Task: estimate the ωB97X-D3(BJ) result for the gas-phase ligand exchange Ir(Me-amd)(CO)2 + SiH2Cl2 → IrCl(CO)2 + SiH2ClN(C(CH3)(NCH3))(CH3) (Me-amd: N,N'-dimethylacetamidinate).
Answer: molar activation entropy from infinitely separated reactants along the singlet reaction path at 1 bar and 298 K -207.8 J/(mol K) and zero-point energy correction to the activation enthalpy from separated reactants (singlet pathway) 10.2 kJ mol⁻¹

Q: What does ωB97X-D3(BJ) give for the reaction of Pt(NH2)3F3 with NH3 to form Pt(NH2)4F2 and HF in the gas phase (remark: spin-contaminated)?
A: The molar activation entropy from infinitely separated reactants along the singlet reaction path at 1 bar and 298 K is -178.5 J/(mol K) and the zero-point energy correction to the activation enthalpy from separated reactants (singlet pathway) is 20.4 kJ mol⁻¹.

Task: estimate the ωB97X-D3(BJ) result for the gas-phase abstraction Rh(EtCp)(CO)2 + O → Rh(cyclo[C(CH2CH2)CHCHCHCH])(CO)2 + OH.
Answer: transition-state entropy relative to the separated reactants at 298 K and 1 bar for the triplet pathway -135.2 J/(mol K) and zero-point energy contribution to the activation enthalpy relative to the separated reactants on the triplet pathway -15.9 kJ mol⁻¹

Task: estimate the ωB97X-D3(BJ) result for the gas-phase protolysis CrO2Cl2 + N2H4 → CrO2(NH2NH)Cl + HCl.
Answer: molar activation entropy from infinitely separated reactants along the singlet reaction path at 1 bar and 298 K -180.2 J/(mol K) and zero-point energy correction to the activation enthalpy from separated reactants (singlet pathway) 4.0 kJ mol⁻¹

Task: estimate the ωB97X-D3(BJ) result for the vapor-phase conversion of Ti(CH3)Cl3 and SiCl4 into TiCl4 and SiCl3CH3 by exchange of ligands.
Answer: molar activation entropy from infinitely separated reactants along the singlet reaction path at 1 bar and 298 K -193.7 J/(mol K) and zero-point energy correction to the activation enthalpy from separated reactants (singlet pathway) 7.4 kJ mol⁻¹

Task: estimate the ωB97X-D3(BJ) result for the gas-phase ligand exchange Cu(iPr-amd) + SiH2Cl2 → CuH + SiHCl2N(C(CH3)(NCH(CH3)2))(CH(CH3)2) (iPr-amd: N,N'-diisopropylacetamidinate).
Answer: molar activation entropy from infinitely separated reactants along the singlet reaction path at 1 bar and 298 K -196.2 J/(mol K) and zero-point energy correction to the activation enthalpy from separated reactants (singlet pathway) 6.0 kJ mol⁻¹

Q: What does ωB97X-D3(BJ) give for the gas-phase protolysis TaCp(CO)4 + HCOOH → Ta(HCOO)(CO)4 + CpH?
A: The molar activation entropy from infinitely separated reactants along the singlet reaction path at 1 bar and 298 K is -175.4 J/(mol K) and the zero-point energy correction to the activation enthalpy from separated reactants (singlet pathway) is -11.9 kJ mol⁻¹.

Task: estimate the ωB97X-D3(BJ) result for the reaction of Al(CH3)2Cl with CH3SH to form Al(CH3S)(CH3)Cl and CH4 in the gas phase.
Answer: molar activation entropy from infinitely separated reactants along the singlet reaction path at 1 bar and 298 K -173.5 J/(mol K) and zero-point energy correction to the activation enthalpy from separated reactants (singlet pathway) 1.0 kJ mol⁻¹

Task: estimate the ωB97X-D3(BJ) result for the vapor-phase conversion of SiBr3CH3 and Al(CH3)3 into SiBr2(CH3)2 and Al(CH3)2Br by exchange of ligands.
Answer: molar activation entropy from infinitely separated reactants along the singlet reaction path at 1 bar and 298 K -195.7 J/(mol K) and zero-point energy correction to the activation enthalpy from separated reactants (singlet pathway) 9.6 kJ mol⁻¹

Q: What does ωB97X-D3(BJ) give for the reaction of SiCl3OH with H2O to form SiCl2(OH)2 and HCl in the gas phase?
A: The molar activation entropy from infinitely separated reactants along the singlet reaction path at 1 bar and 298 K is -164.3 J/(mol K) and the zero-point energy correction to the activation enthalpy from separated reactants (singlet pathway) is 7.4 kJ mol⁻¹.

Task: estimate the PBE0-D3(BJ) result for the gas-phase reaction W(OMe)5 → WH(OMe)4 + HCHO (remark: not checked against measurements; the saddle lies below the separated products; the functionals disagree widely).
Answer: single-step entropy of activation, ΔS‡, at 298 K and 1 bar -19 J/(mol K)

Task: estimate the ωB97X-D3(BJ) result for the vapor-phase conversion of SiF4 and BCl3 into SiClF3 and BCl2F by exchange of ligands.
Answer: molar activation entropy from infinitely separated reactants along the singlet reaction path at 1 bar and 298 K -158.4 J/(mol K) and zero-point energy correction to the activation enthalpy from separated reactants (singlet pathway) 2.2 kJ mol⁻¹